HfCuSiAs (space group No. 129); PBEsol; density of electronic states g(E) within roughly 0.2 eV on either side of the Fermi level 0.178 states/eV per atom
Mg-Sc-Al compound MgSc$_4$Al$_5$ (space group No. 123), +3% biaxial strain in the (001) plane, other dimensions held; mBEEF; density of electronic states g(E) within roughly 0.2 eV on either side of the Fermi level 0.517 states/eV per atom
Sn-Pb compound SnPb$_3$ (space group No. 59), on the lattice of GePb3; TPSS; density of electronic states g(E) within roughly 0.2 eV on either side of the Fermi level 0.196 states/eV per atom
copper chloride (CuCl$_2$), sheet, +1.2% uniaxial strain in its plane, at right angles to a shortest lattice vector; PBEsol (remark: doubtful: a missing or small moment may come from starting with too little spin, or none); density of electronic states g(E) within roughly 0.2 eV on either side of the Fermi level 1.053 states/eV per atom
Ta-W-Ru compound Ta$_5$W$_4$Ru (space group No. 123); PBEsol; density of electronic states g(E) within roughly 0.2 eV on either side of the Fermi level 0.495 states/eV per atom; Hill shear modulus 97.71 GPa; polycrystalline Young's modulus (Hill) 261.3 GPa; C$_{11}$ 418.6 GPa; C$_{12}$ 198.6 GPa; C$_{13}$ 185.4 GPa
strontium palladium tin phosphide (SrPd$_2$SnP) (space group No. 107), on the lattice of SrPd2GeP; PBEsol; density of electronic states g(E) within roughly 0.2 eV on either side of the Fermi level 0.388 states/eV per atom
1T-MoS$_2$, at 2 GPa; r²SCAN+D3(BJ); density of electronic states g(E) within roughly 0.2 eV on either side of the Fermi level 0.387 states/eV per atom; mean carrier speed at the Fermi energy 4.146 10⁵ m/s
tungsten boride (W$_2$B) (space group No. 140), at 6 GPa; r²SCAN+SOC; density of electronic states g(E) within roughly 0.2 eV on either side of the Fermi level 0.513 states/eV per atom